DFT results

monoclinic VTi₂Mg₆O₅N₄ [#13]; r2SCAN; average volume per atom 9.4 Å3/atom
orthorhombic LuGdO₃ [#32]; HSE06; calculated band-gap energy 5.27 eV